{"formula": "amorphous In-Ga-Zn-O (In:Ga:Zn = 3:1:1)", "case": "O atom (bonded to 2 In and 1 Ga at 1.78 to 2.18 Å), sample 5, generated by quenching, no defect introduced", "xc": "r2SCAN", "remark": "such values missed their lab check; a learned potential made the glass", "¹⁷O quadrupole coupling constant (C_Q) [MHz]": 4.52, "EFG asymmetry parameter η": 0.79}